| Crystal | Symmetry | Case | Method | Remark | V/N [A^3/atom] |
|---|---|---|---|---|---|
| Pt3RuGeSi3 | Pm | at 16 GPa | optB88-vdW | - | 14.4 |
| Al4NPAs2 | R3m | - | PBEsol | - | 18.9 |
| rhombohedral strontium hafnate (SrHfO$_{3}$) | R3m | - | LAK | doubtful | 14.1 |
| orthorhombic FeNi$_{2}$Pt | Pmmm | -1.2% (001) biaxial strain | EAM (force field) | - | 11.4 |